DFT results

NbAl3 (#139), F(i), D022 structure by RPBE (remark: not checked against measurements) => formation energy above that of the most favorable F site, at the Al-rich extreme where the formation energy of a native defect falls to zero 2.43 eV, formation energy above that of the most favorable F site, at the Nb-rich extreme where the formation energy of a native defect falls to zero 0.14 eV, ΔEf relative to the most stable F site (midpoint chemical potentials) 1.00 eV